DFT results

MPB, on r2SCAN with the gap of HSE06 run on Zr3TaO3NS4 (P21) finished: smallest centre-to-centre separation of a waveguide pair at λ = 532 nm = 481 nm
MPB, on r2SCAN with the gap of HSE06 run on AcGaN2 (P3121) finished: smallest centre-to-centre separation of a waveguide pair at λ = 532 nm = 581 nm